CaSrNaKCl<sub>6</sub> (space group R3) by rMS-RPBEl (remark: doubtful: it includes the strain energy of another functional's geometry) → formation energy -2.18 eV/atom
Hg<sub>3</sub>PbTe<sub>4</sub> (space group I-42m) by DFT-PBEsol → formation energy -0.10 eV/atom
In<sub>3</sub>Cr<sub>2</sub>Hf<sub>3</sub> (space group Immm) by SOGGA (remark: not the ground state; doubtful: it includes the strain energy of another functional's geometry) → formation energy 0.08 eV/atom
Ir<sub>2</sub>TaMg (space group Fm-3m) by PET-OMat-S (machine-learned potential) → formation energy -0.54 eV/atom
Sn<sub>3</sub>La<sub>6</sub>Se<sub>2</sub> (space group I4/mmm) by hybrid DFT (HSE06) (remark: doubtful: it includes the strain energy of another functional's geometry) → formation energy -1.06 eV/atom
Hf<sub>4</sub>BC<sub>3</sub> (space group Pm-3m) by hybrid DFT (HSE06) (remark: doubtful: it includes the strain energy of another functional's geometry) → formation energy -0.91 eV/atom
ZrBi<sub>2</sub>Au<sub>2</sub>O<sub>4</sub>Se<sub>2</sub> (space group I4/mmm) by r2SCAN+D3(BJ) → formation energy -1.42 eV/atom
Zn<sub>2</sub>CuCdSe<sub>4</sub> (space group I-42m) by PET-OMat-S (machine-learned potential) → formation energy -0.50 eV/atom
AlRu<sub>12</sub>Si<sub>3</sub> (space group P4/mmm) by MACE-MPA-0 (machine-learned potential) → formation energy 0.00 eV/atom
Al<sub>3</sub>AgNi<sub>2</sub> (space group P3m1) by DFT (r2SCAN) → formation energy -0.17 eV/atom
MnCo4Ge6 (space group I-42m) by SevenNet-l3i5 (machine-learned potential) → formation energy -0.19 eV/atom
C<sub>8</sub>H<sub>5</sub>ClN<sub>4</sub> (space group P-1) by PET-OMat-S+D3(BJ) (machine-learned potential) → formation energy -0.03 eV/atom